Crystal, System, Method, Remark, Result
O_i in a-In-Ga-Zn-O (In:Ga:Zn = 10:1:1), "peroxide dumbbell when relaxed at charge 0, O–In 2.29/2.37 Å at one end, O–Zn 2.07 Å and O–In 2.18/2.30 Å at the other", HISS, "a learned potential made the glass; not checked against measurements, and a related check on crystals missed; one site in one model", transition level below conduction band (0/-2) 1.09 eV; transition level above valence band (0/-2) 1.89 eV
N on O's site in amorphous InGaZnO4, "at an O site originally bonded to Ga at 1.83 Å, Ga at 1.85 Å, Zn at 1.96 Å", r2SCAN, "a learned potential made the glass; not checked against measurements, and a related check on crystals missed; the RPA puts such levels lower in energy; one site in one model", transition level below conduction band (+1/-1) 0.79 eV
interstitial H in amorphous In-Zn oxide (In:Zn = 5:1), mean over sites, HSE06, "a learned potential made the glass; not checked against measurements; the RPA puts such levels lower in energy; some of its traps are shallow in r2SCAN, and may ionise in a larger cell", "transition level below conduction band (+1/-1) -1.15 eV; transition level below conduction band (+1/-1, after any downhill hop at each charge) -1.17 eV"
N on O's site in amorphous In-Zn oxide (In:Zn = 1:2), "at an O site originally bonded to Zn at 1.95 Å, Zn at 1.98 Å, In at 2.17 Å, In at 2.28 Å", HSE06, "a learned potential made the glass; not checked against measurements, and a related check on crystals missed; a single hole may be bound too weakly; one site in one model", transition level below conduction band (+1/0) 0.60 eV; transition level below conduction band (0/-1) 0.14 eV; transition level above valence band (+1/0) 1.43 eV; transition level above valence band (0/-1) 1.89 eV
"O-O dimer formed by self-trapped holes (peroxide, defect charge +2) in an amorphous oxide with cation ratio In:Ga:Zn = 2:1:1", "within a few Å of a VBM O site, initial bond lengths: O–Ga 1.88 Å, O–Zn 1.88 and 1.91 Å", HISS, "a learned potential made the glass; not checked against measurements, and a related check on crystals missed; one site in one model", transition level below conduction band (+2/0) 2.00 eV; transition level above valence band (+2/0) 1.25 eV
H_i in a-In-Ga-Zn-O (In:Ga:Zn = 3:1:2), "structure 3, 168 atoms per cell", HSE06, a learned potential made the glass; not checked against measurements; the RPA puts such levels lower in energy, "transition level below conduction band (+1/-1, between each charge's most stable site, counting only the hydride at -1) -1.03 eV"
O_i in a-In-Ga-Zn-O (In:Ga:Zn = 1:1:4), "site that forms a peroxide in charge state 0, with one O bonded to Zn at 2.00 Å and In at 2.23 Å and the other to Zn at 1.97 and 1.98 Å", r2SCAN, "a learned potential made the glass; not checked against measurements, and a related check on crystals missed; the RPA puts such levels lower in energy; one site in one model; includes a lasting rearrangement of the glass", transition level below conduction band (0/-2) 0.81 eV
interstitial O2 molecule in amorphous In-Ga-Zn oxide (In:Ga:Zn = 3:2:1), "site bordering a void, molecular O2 with S = 1 for q = 0, O–In bond length 2.50 Å, other O without metal bonds", HSE06, "a learned potential made the glass; not checked against measurements, and a related check on crystals missed; one site in one model", transition level below conduction band (0/-2) 0.77 eV; transition level below conduction band (0/-1) 1.11 eV; transition level below conduction band (-1/-2) 0.44 eV
self-trapped-hole peroxide center with net charge +2 in amorphous In-Ga mixed oxide ([In]:[Ga] = 1:5), "on atoms within a few Å of an O site at the top of the valence band, originally bonded to Ga at 1.77 Å, Ga at 1.79 Å", HSE06, "a learned potential made the glass; not checked against measurements, and a related check on crystals missed; one site in one model", transition level below conduction band (+2/0) 2.19 eV; transition level above valence band (+2/0) 0.96 eV
N_O in amorphous In-Ga oxide (In:Ga = 2:1), in place of an O atom that had two Ga neighbors at 1.92 and 1.94 Å and one In neighbor at 2.06 Å, DD-PBE0, "a learned potential made the glass; not checked against measurements, and a related check on crystals missed; one site in one model", transition level below conduction band (+1/-1) 0.35 eV; transition level above valence band (+1/-1) 2.81 eV
Ti on N's site in free-standing monolayer h-BN, -, HSE06, the same atoms are lower as another defect; the conduction band edge is a weakly bound state; such values missed their lab check, transition level below conduction band (+2/+1) 6.28 eV; transition level below conduction band (+1/0) 3.87 eV; transition level below conduction band (0/-1) 1.33 eV
substitutional F at the O site in a-InGaZnO with In:Ga:Zn = 1:1:2, "where the host O had one 1.83 Å bond to Ga and three bonds to Zn of 1.95, 1.97 and 2.05 Å", DD-PBE0, a learned potential made the glass; not checked against measurements; one site in one model, transition level below conduction band (+1/-1) -0.28 eV
interstitial O in amorphous In-Ga-Zn oxide (In:Ga:Zn = 1:3:6), "at a site where it rests at charge 0 as a peroxide ion, with O bonded to Zn at 2.04 Å, In at 2.27 Å, Zn at 2.34 Å, and O bonded to Zn at 1.99 Å, Zn at 2.12 Å", DD-PBE0, "a learned potential made the glass; not checked against measurements, and a related check on crystals missed; a single hole may be bound too weakly; one site in one model", transition level below conduction band (0/-1) 1.31 eV; transition level below conduction band (-1/-2) 1.74 eV; transition level above valence band (0/-1) 2.29 eV; transition level above valence band (-1/-2) 1.86 eV
substitutional F at the O site in a-InGaZnO with In:Ga:Zn = 5:1:3, at an O site with original Zn–O bonds of 1.90 and 2.10 Å and In–O bonds of 2.11 and 2.15 Å, DD-PBE0, a learned potential made the glass; not checked against measurements; one site in one model, transition level below conduction band (+1/-1) -1.08 eV
substitutional F at the O site in a-InGaZnO with In:Ga:Zn = 2:2:1, "at the oxygen site with four indium nearest neighbours at 2.10, 2.11, 2.16 and 2.65 Å prior to defect formation", DD-PBE0, a learned potential made the glass; not checked against measurements; one site in one model; includes a lasting rearrangement of the glass, transition level below conduction band (+1/-1) 0.04 eV
N on O's site in amorphous Ga-Zn oxide (Ga:Zn = 1:5), "at an O site originally bonded to Zn at 1.88 Å, Zn at 1.90 Å, Ga at 1.98 Å", HSE06 (relaxed in HSE06), "a learned potential made the glass; not checked against measurements, and a related check on crystals missed; the RPA puts such levels lower in energy; one site in one model; includes a lasting rearrangement of the glass", transition level below conduction band (+1/-1) 0.62 eV
N_O in amorphous In-Zn oxide (In:Zn = 2:1), "at an O site with original In–O bond lengths of 2.05, 2.11 and 2.13 Å", HSE06, "a learned potential made the glass; not checked against measurements, and a related check on crystals missed; the RPA puts such levels lower in energy; one site in one model", transition level below conduction band (+1/-1) 0.49 eV
substitutional N at the O site in a-InGaZnO with In:Ga:Zn = 1:4:1, "on a fourfold-coordinated O site with Ga (1.85, 1.90, 2.13 Å) and Zn (2.20 Å) neighbors in the pristine host", HSE06 (relaxed in HSE06), "a learned potential made the glass; not checked against measurements, and a related check on crystals missed; the RPA puts such levels lower in energy; one site in one model; includes a lasting rearrangement of the glass", transition level below conduction band (+1/-1) 0.87 eV
oxygen vacancy (V_O) in amorphous indium gallium zinc oxide with In:Ga:Zn = 4:1:1, "structure 7, 174 atoms per cell", r2SCAN, a learned potential made the glass; not checked against measurements; the RPA puts such levels lower in energy; corrected for the glass's own relaxation, "transition level below conduction band (+2/0, between each charge's most stable site) -0.63 eV"
N on O's site in amorphous In-Ga oxide (In:Ga = 3:1), "at an O site originally bonded to Ga at 1.97 Å, In at 2.12 Å, In at 2.19 Å, In at 2.32 Å", r2SCAN, "a learned potential made the glass; not checked against measurements, and a related check on crystals missed; the RPA puts such levels lower in energy; one site in one model", transition level below conduction band (+1/-1) 0.13 eV
substitutional F at the O site in a-InGaZnO with In:Ga:Zn = 3:1:1, at an O site with original Zn–O bonds of 2.00 and 2.06 Å and In–O bonds of 2.12 and 2.21 Å, HSE06 (relaxed in HSE06), a learned potential made the glass; not checked against measurements; one site in one model, transition level below conduction band (+1/-1) -0.77 eV
F on O's site in amorphous In-Ga oxide (In:Ga = 1:2), "at an O site originally bonded to Ga at 1.88 Å, Ga at 1.91 Å, Ga at 1.95 Å", DD-PBE0, a learned potential made the glass; not checked against measurements; one site in one model, transition level below conduction band (+1/-1) -0.39 eV
F_O in amorphous Ga-Zn oxide (Ga:Zn = 1:2), "at the oxygen site with four zinc nearest neighbours at 1.95, 1.97, 2.00 and 2.02 Å prior to defect formation", HSE06, a learned potential made the glass; not checked against measurements; one site in one model; includes a lasting rearrangement of the glass, transition level below conduction band (+1/-1) -0.71 eV
H_i in a-In-Ga-Zn-O (In:Ga:Zn = 2:3:1), average over sites, HISS, "a learned potential made the glass; not checked against measurements; some of its traps are shallow in r2SCAN, and may ionise in a larger cell", "transition level below conduction band (+1/-1) -0.28 eV; transition level below conduction band (+1/-1, after any downhill hop at each charge) -0.28 eV"